formula & system & functional & remark & result \\
\hline
brookite TiO₂(001) (Pbca, free-standing slab, 6 cation layers) & indexed on a 9.2 × 5.4 × 5.1 Å cell, with 5 HF taken up on each face per 50 Å² cell & r²SCAN+rVV10 & not checked against measurements; these methods wrongly put other TiO2 phases below rutile & formation energy from bulk rutile (P42/mnm) and free HF molecules at 0 K -301.9 meV per cation; ΔE_bulk of the parent crystal vs. rutile (P42/mnm) -15.8 meV per cation \\
He + Mn system (two neutral atoms in free space) & lowest electronic state found & scalar-relativistic r²SCAN & - & highest occupied one-electron energy level at an internuclear separation of 0.25 Å -3.23 eV; highest occupied one-electron energy level at an internuclear separation of 0.3 Å -3.11 eV; highest occupied one-electron energy level at an internuclear separation of 0.35 Å -4.30 eV; highest occupied one-electron energy level at an internuclear separation of 0.4 Å -4.68 eV; highest occupied one-electron energy level at an internuclear separation of 0.45 Å -5.03 eV; highest occupied one-electron energy level at an internuclear separation of 0.5 Å -5.24 eV \\
gas-phase dissociative electron attachment e⁻ + SnCl2(OEt) → SnCl2⁻ + OEt & - & ωB97M-V//ωB97X-D3(BJ) & not checked against measurements; a structure keeps a stray imaginary mode & thermochemical threshold at 0 K -0.32 eV \\
polar orthorhombic (Pca21) Hf0.5Zr0.5O2 with V on 6.25% of the cation sites and N on 3.12% of the anion sites & stress-free, one quasi-random Hf15Zr15V2O62N2 cell & r²SCAN+rVV10 & - & εr^S (static, mean) 24.8; ε11^S (static, a = long axis) 21.3; low-frequency dielectric constant along [010], clamped cell 26.2; low-frequency dielectric constant along [001], the polar axis, at constant strain 26.8 \\